Simulation summary

Within ωB97M-V//ωB97X-D3(BJ), the gas-phase electron-impact dissociative ionization GeFCl + e⁻ → F⁺ + GeCl + 2e⁻ (remark: not checked against measurements) is found to have a thermochemical onset at 0 K of 22.86 eV.
Within B2GP-PLYP-D3(BJ)//ωB97X-D3(BJ), the TaO(NH$_2$)$_2$⁺ + NH$_2$ + 2e⁻ channel in electron ionization of gas-phase TaO(NH$_2$)$_3$ (remark: not checked against measurements) is found to have a thermochemical onset at 0 K of 11.48 eV.
Within ωB97M-V//ωB97X-D3(BJ), the SiCl$_2$⁺ + CF$_3$ + 2e⁻ channel in electron ionization of gas-phase Si(CF$_3$)Cl$_2$ (remark: not checked against measurements) is found to have a thermochemical onset at 0 K of 11.24 eV.
Within PBE0-D3(BJ)//ωB97X-D3(BJ), the gas-phase electron-impact dissociative ionization TaF$_2$Cl$_3$ + e⁻ → Cl⁺ + TaF$_2$Cl$_2$ + 2e⁻ (remark: not checked against measurements) is found to have a thermochemical onset at 0 K of 16.96 eV.